Calculated properties

r²SCAN+rVV10 gives CuCd2GaTe4 (I-42m) a density of 5.90 g/cm³, an energy above competing phases of 24 meV/atom and a cohesive energy of 2.87 eV/atom.